Calculated properties

1. thermal ALD of TiSi₂ on Si/Ti-terminated C54-TiSi₂(131) (axes a < b < c) from TiI₄, then SiH₂Cl₂, doses: 10 Pa for 2 s then 100 Pa for 10 s, with 5 s purges: a mean-field microkinetic model on rev-vdW-DF2 (worse than guessing on published processes) (remark: this model missed its lab check; some by-products' volatility is assumed; saturation is unsure, as dense layers rebuild the surface; no growth of TiSi2; that may be false, as this functional puts deposition too far uphill) net per-cycle Si growth at 100 °C 0.00 atoms/nm², net per-cycle Ti growth at 100 °C 0.00 atoms/nm², net per-cycle Si growth at 200 °C 0.00 atoms/nm², net per-cycle Ti growth at 200 °C 0.00 atoms/nm², net per-cycle Si growth at 300 °C 0.23 atoms/nm², net per-cycle Ti growth at 300 °C 0.12 atoms/nm²